Crystal; Symmetry; System; Method; Remark; Result
a-InGaZnO (In:Ga:Zn = 2:1:1); -; "O atom (bonded to 1 In, 1 Ga and 1 Zn; 2.72 Å from the defect) at an O vacancy holding one H (charge -1; as H on metal; the missing O was bonded to 1 In and 2 Ga; nearest metals Ga at 1.9 Å, In at 2.0 Å, Ga at 2.7 Å, Zn at 3.1 Å and Zn at 3.3 Å)"; LAK on r2SCAN geometries; "such values missed their lab check; a learned potential made the glass; it may ionize in a larger cell; metals trap two of the electrons, and in HSE06 such forms are almost never as stable as charge +1"; C_Q(¹⁷O) 4.69 MHz
bare NiAl(110); -; N atom (bonded to 3 C and Al) of intact adsorbed AlH3(NMe3), coverage 1.08 per nm²; r2SCAN+rVV10; -; "r(N-C) 1.48 Å; r(N-Al) 2.07 Å; perpendicular height above the outermost heavy atom of the adsorbate-free substrate 3.6 Å"
amorphous Si3N4 with 4.3 NH2 and 4.3 NH per nm²; -; "(cyclopentadienyl)trimethoxohafnium adsorbed on a full inhibitor layer of acetic acid (bound by AcOH + NH2* → C2H3O2* + NH3; 4.3 per nm²), less one molecule per cell,, 1.16 nm² cell, gas at 10 Pa"; transition-state theory on r2SCAN+rVV10; "not checked against measurements; one patch of a glass that a learned potential made; the slab has a lower form; with estimated vibrations"; log₁₀ of the equilibrium fractional surface coverage of the undissociated molecule at 250 °C, reactions excluded -5.6
the gas-phase dissociation GaCl(OMe)⁻ → GaCl⁻ + OCH3; -; -; ωB97M-V//ωB97X-D3(BJ); not checked against measurements; dissociation energy at 0 K 3.92 eV
amorphous In-Ga-Zn oxide (In:Ga:Zn = 1:3:2); -; "In atom (bonded to 6 O; 2.37 Å from the defect) at an O vacancy holding one H (charge +1; as H on metal; the missing O was bonded to 1 In and 3 Ga; nearest metals Ga at 1.6 Å, Ga at 2.3 Å, In at 2.4 Å, Ga at 2.5 Å and Ga at 3.1 Å)"; r2SCAN meta-GGA; "not checked against measurements; a learned potential made the glass; without the cell's charged background, about 0.2 eV higher per unit of positive charge; with the core hole its sign may differ"; "In 1s XPS binding energy shift (initial-state approximation) referenced to the mean of all In sites in the defect-free film 0.18 eV; initial-state contribution to the In 1s binding energy shift, referenced to the same atom with no defect present 0.04 eV"
decomposition of surface-bound Si₂H₆ to surface-bound SiH₃SiH₂ and H on Mo(110) with 7.1 coadsorbed F atoms per nm²; -; supercell area of 1.12 nm²; optB88-vdW//rev-vdW-DF2; "the same calculation in rev-vdW-DF2 missed its lab check on clean surfaces' barriers; the layer rearranges into a higher form than its reference, and a lower one may exist; an adsorbate has partly split; an adsorbed state may be short-lived; it may split as it lands; the barrier may be far too high, as the path may not begin at the reactant's lowest pose"; transition-state energy relative to the adsorbed reactant 0.40 eV
adsorbed CH₃Br on ε-TaN(101̄1) (N termination); -; -; RPBE//rev-vdW-DF2; the same calculation in rev-vdW-DF2 missed its lab check on binding energies; "adsorption free energy in the harmonic approximation at 200 °C and 10 Pa 0.53 eV; adsorption free energy in the harmonic approximation at 300 °C and 10 Pa 0.75 eV; adsorption free energy in the harmonic approximation at 400 °C and 10 Pa 0.97 eV"
interstitial H near the interface of Al2O3 on GaN(0001); -; 3.5 Å into the GaN from interface 2, the N face, (000-1), of GaN against Al2O3, bonded to 1 N at charge +1, bonded to 3 Ga at charge -1; HSE06 hybrid DFT; "one site in one model; its depth differs with its charge; this method missed its lab check"; "+1/-1 CTL relative to the GaN VBM 3.01 eV; trap depth below the GaN conduction band edge, +1/-1 transition 0.20 eV; thermodynamic charge-state transition energy (+1/-1) measured from the valence band top of amorphous Al₂O₃ 4.49 eV; CTL (+1/-1) depth below the a-Al₂O₃ CBM 0.95 eV"
reaction Pt(MeCp)(CH3)3* → Pt(MeCp)(CH2)(CH3)2* + H* on Si-terminated PtSi(011) (axes b < a < c); -; -; rev-vdW-DF2; this method puts whole depositions too far uphill; reaction energy for separately adsorbed reactants and products -1.84 eV
reaction Ru(CH2CHCHCH2)(PhEt)* + O* → Ru(CH2CHCHCH2)* + cyclo[C(CH2CH3)CH(O)CHCHCHCH]* on Ru(10-11); -; PhEt: ethylbenzene; harmonic transition-state theory on rev-vdW-DF2; "this method missed its lab check on barriers; a lower path, on which other bonds change too, may exist; further bonds break past the saddle"; "log₁₀(k1/s⁻¹), forward step, per site with θ = 1 for each adsorbed reactant, T = 200 °C -25.0; log₁₀(k1/s⁻¹), forward step, per site with θ = 1 for each adsorbed reactant, T = 300 °C -18.1; log₁₀(k1/s⁻¹), forward step, per site with θ = 1 for each adsorbed reactant, T = 400 °C -13.2; log₁₀(k_−1/s⁻¹), reverse step, per site with θ = 1 for each reacting adsorbate, T = 300 °C -9.5"
4H-CSi; No. 186; Sn-for-C substitution (Sn_C), 4H, C(h) site, neutral defects at 1×10²⁰ cm⁻³, 300 K, RTA; PBEsol (partly with r2SCAN force constants) + T-matrix and Boltzmann transport; "the same calculation in r2SCAN missed its lab check; from a small supercell, whose images affect the defect strongly"; "frequency below which phonons contribute 50% of κL 2.6 THz; phonon mean free path Λ corresponding to a normalized cumulative thermal conductivity of 50% 400 nm"
InGaZnO₄ (amorphous, low density, 5.53 g/cm³); -; O atom (bonded to 4 In at 2.13 to 2.34 Å), pristine, quenched model 8; r2SCAN meta-GGA; "such values missed their lab check; a learned potential made the glass"; "C_Q(¹⁷O) 3.27 MHz; asymmetry parameter of the nuclear quadrupole interaction 0.52"
reaction Ti(N(CH3)2)2(NH3)Cl* → Ti(N(CH3)2)2Cl* + NH3* on N/Ti-terminated TiN(100); -; -; r2SCAN+rVV10//rev-vdW-DF2; "the same calculation in rev-vdW-DF2 missed its lab check; no saddle was found on the path"; barrier along the proposed path, relative to the adsorbed reactant 0.44 eV
Si substituting for Al at the coincidence interface of NiAl(110) with two sheets of graphene; -; a single solute atom per 1.04 nm², 9:20 in-plane cell ratio, misoriented by 30°, graphene strained 0.8%/-1.2%; r2SCAN+rVV10; "not checked against measurements; an idealized interface, with no sites tried inside the graphene"; energy to move a solute from a substitutional site in bulk NiAl to the NiAl fracture surface (negative if bound) -0.27 eV
O₃ adsorbed on monolayer MoS₂ (freestanding); -; intact molecule, surface coverage 0.72 nm^-2; r2SCAN+rVV10; at best metastable, as a reacted form is lower in r2SCAN+rVV10; "adsorption-induced deformation energy of the surface 0.00 eV; distortion energy of the adsorbate, E_dist,ads 0.01 eV; interaction energy between the deformed adsorbate and the deformed surface -0.28 eV; E_ads,nl (nonlocal dispersion part of the adsorption energy) -0.14 eV; change in zero-point vibrational energy on adsorption 0.02 eV; maximum adsorbate vibrational wavenumber (harmonic approximation) 1173 cm-1"
α-cristobalite SiO2(101) with 4.9 single silanols per nm²; -; "reaction O-Si(nPr)Cl2* + H2O + H2O → O-Si(nPr)Cl(OH)* + HCl + H2O (co-reactant's ligand exchange; following O-H* + Si(nPr)Cl3 → O-Si(nPr)Cl2* + HCl; the grafted Si is bonded to one O of the surface), 1.63 nm² cell"; RPBE//r2SCAN+rVV10; not checked against measurements; "joint adsorption energy of the two molecules in the pre-reaction state, bound if negative -0.47 eV; net reaction energy including product desorption, from separated reactants to separated products -0.21 eV; energy change from the separated reactants to the separated products, at the energetically preferred site found -0.22 eV; reaction energy excluding product desorption (separated reactants to adsorbed products) -0.52 eV; total desorption energy of the two gaseous products 0.31 eV"
substitutional Hf atom in the top layer of Ti(0001); -; -; RPBE on rescaled rev-vdW-DF2 geometries; "the same calculation in rev-vdW-DF2 missed its lab check on pure metals; magnetic, but relaxed without spin; reference state: magnetic, but relaxed without spin"; ΔE_seg (this site minus the equivalent site at 4.5 Å depth) -0.11 eV
a-Al₂O₃/a-InGa₃Zn₂O₈ interface with a nearby oxygen vacancy; -; 1.1 Å into the amorphous InGa3Zn2O8 from interface 1, total charge +2, reaction: H in the O vacancy + H on a nearby anion → the vacancy + H2; r2SCAN meta-GGA; "one path at one site in one model; the reactants have a lower arrangement; only H's modes are counted; not checked against measurements"; "ZPE(TS) − ZPE(initial state), H isotope -0.100 eV; ΔE_ZPE‡ (forward, D) -0.071 eV; ΔE_ZPE,rev (H) 0.025 eV; ΔE_ZPE,rev (D) 0.018 eV; zero-point energy correction to the reaction energy, with hydrogen -0.125 eV; ZPE correction to ΔE_rxn with D in place of H -0.089 eV"
amorphous Ga-Zn oxide (Ga:Zn = 5:1); -; Ga atom (bonded to 5 O at 1.88 to 1.99 Å), defect-free, quenched sample 1; r2SCAN meta-GGA; "such values missed their lab check; a learned potential made the glass"; "⁷¹Ga QCC (C_Q) 12.1 MHz; asymmetry parameter of the nuclear quadrupole interaction 0.42"
polar orthorhombic (Pca21) HfO₂ with Ca on 3.12% of the cation sites and Nb on 6.25% of the cation sites; -; zero stress, single Hf₂₉Nb₂CaO₆₄ SQS, single domain, axis 1 ∥ long axis, axis 3 ∥ P (fluorite reference); DFT (PBEsol); not checked against measurements; "d33 -1.9 pm/V; d31 -3.1 pm/V; d32 -1.9 pm/V; d15 -2.5 pm/V; d24 8.4 pm/V; effective thin-film piezoelectric constant d33,f, clamped in plane, along c -3.46 pm/V"
the reaction AlBr3* → AlBr2* + Br* on Al/Sc-terminated Al3Sc(111); -; -; harmonic transition-state theory on optB88-vdW//rev-vdW-DF2; the same calculation in rev-vdW-DF2 missed its lab check on barriers; "log₁₀ of the forward rate constant kf (s⁻¹) at 200 °C 11.6; log₁₀ of the forward rate constant kf (s⁻¹) at 300 °C 11.7; log₁₀ of the forward rate constant kf (s⁻¹) at 400 °C 11.9; log₁₀(k_−1/s⁻¹), reverse step, per site with θ = 1 for each reacting adsorbate, T = 300 °C 10.0; log10 of the probability of reaction per surface impingement from the gas at 300 °C 0.0"
polar orthorhombic (Pca21) HfO2 with Si on 3.12% of the cation sites and uncompensated vacancies on 3.12% of the O sites; -; stress-free, one quasi-random Hf31SiO62 cell, uniform polarization reversal through the tetragonal structure; DFT-LDA; "not checked against measurements; the tetragonal structure is distorted"; "ferroelectric switching barrier 68.3 meV per formula unit; end-point energy difference of the switching path (final minus initial) at fixed dopant arrangement 18.2 meV per formula unit; spontaneous polarization Ps (half the switched charge along c) 54.5 μC/cm²"
OZn; No. 186; extrinsic stacking fault (ESF) on (0001); r2SCAN meta-GGA; not checked against measurements; "planar fault energy 103 mJ/m²; unrelaxed fault energy 104 mJ/m²"
BaCuP; No. 194; after r2SCAN structural relaxation; r2SCAN + Boltzmann transport with a constant relaxation time; "this method missed its lab check on Hall coefficients for a constant mean free path; the mean Hall coefficient's sign depends on the scattering that is assumed; so anisotropic that a polycrystal's value can lie far from the mean"; "ordinary Hall coefficient R0 at 295 K in a weak field parallel to a (negative for electron-like carriers) -37.8 ×10⁻¹⁰ m³/C; weak-field ordinary Hall constant at 295 K for a c-axis field (positive if hole-like) 80.6 ×10⁻¹⁰ m³/C; directionally averaged low-field Hall coefficient R0 at T = 295 K 1.68 ×10⁻¹⁰ m³/C"